{"compound": "Sr2AlBiO6", "space_group": "I4/m", "method": "DFT-PBEsol", "electron effective mass m* [m0]": 0.37}
{"compound": "CuAgZnBr4", "space_group": "P222", "method": "BLYP", "electron effective mass m* [m0]": 0.27}
{"compound": "CrInSe3", "space_group": "Cmc2_1", "method": "rev-vdW-DF2", "electron effective mass m* [m0]": 0.80}
{"compound": "SrAl2Ge2O8", "space_group": "P-3", "method": "vdW-DF3-opt1", "electron effective mass m* [m0]": 0.43}
{"compound": "MgHgZn6S4Se4", "space_group": "Fmm2", "method": "DFT (r2SCAN)", "electron effective mass m* [m0]": 0.16}
{"compound": "Al2TeSeS3", "space_group": "Cm", "method": "r²SCAN+D3(BJ)", "electron effective mass m* [m0]": 0.28}
{"compound": "MgPSe3", "space_group": "R-3", "system": "2D sheet, 2-layer", "method": "HSE06+D3", "remark": "doubtful: two programs disagree under rVV10", "electron effective mass m* [m0]": 0.40}
{"compound": "Ca3Bi3As2PSe3", "space_group": "Cm", "method": "AM05", "electron effective mass m* [m0]": 5.19}